Calculated properties

[Ru(H2NSO3)(H2O)5]²⁺(aq), octahedral, doublet, ligand bound by 1 amide N; ligand, in any protonation state: sulfamate by B3LYP-D4/C-PCM with 12 explicit outer waters => mean bond length from Ru to the ligand's amide N 2.132 Å, mean Ru–O(water) bond distance 2.048 Å, no. of H-bonds donated to outer H₂O 10, number of HOH···solute hydrogen bonds from the outer waters 3